Task: estimate the ωB97X-D3(BJ) result for the gas-phase addition of H2O to VOCl3 to form V(OH)2Cl3.
Answer: first reactant's Hirshfeld charge on vanadium 0.45 e, r(H-O) for the reacting bond of reactant 2 0.96 Å and MBO of the reacting H–O bond in reactant 2 1.00

Q: What does ωB97X-D3(BJ) give for the gas-phase addition of SiH4 to VOCl3 to form V(SiH3)(OH)Cl3?
A: The first reactant's Hirshfeld charge on vanadium is 0.45 e, the r(H-Si) for the reacting bond of reactant 2 is 1.48 Å and the MBO of the reacting H–Si bond in reactant 2 is 0.96.